Simulation summary

WRu$_{3}$CoSi$_{5}$(110) surface in P4mm, #99, 6.2 Å slab; HSE06 hybrid DFT (remark: doubtful: it includes the strain energy of another functional's geometry); E$_{surf}$ 1.60 J m-2
Cs2PaF7 in C2/c, (001) surface, 13.9 Å film; HISS (remark: doubtful: it includes the strain energy of another functional's geometry); E$_{surf}$ 0.14 J m-2
MgLa$_{2}$IrO$_{6}$(010) surface in P2$_{1}$/c, #14, 8.4 Å slab; GGA-PBEsol; E$_{surf}$ 1.46 J m-2
NiCu$_{5}$(10$\bar{1}$0) surface in P$\bar{3}$m1, #164, 8.7 Å slab; HSE06 hybrid DFT (remark: doubtful: it includes the strain energy of another functional's geometry); E$_{surf}$ 1.48 J m-2
Zn5SeTe4 in I-4m2, (100) surface, 4.2 Å film; r2SCAN meta-GGA; E$_{surf}$ 0.27 J m-2
GaAl$_{4}$As$_{5}$(100) surface in I$\bar{4}$m2, #119, 4.0 Å slab; PET-OMAD-S (machine-learned potential); E$_{surf}$ 0.65 J m-2
Sc$_{3}$Zr$_{2}$N$_{4}$(10$\bar{1}$1) surface in R$\bar{3}$m, #166, 5.5 Å slab; HSE06 hybrid DFT (remark: doubtful: it includes the strain energy of another functional's geometry); E$_{surf}$ 2.50 J m-2
Zr2TiIr2In3 in Amm2, (010) surface, 12.9 Å film; r2SCAN meta-GGA; E$_{surf}$ 1.80 J m-2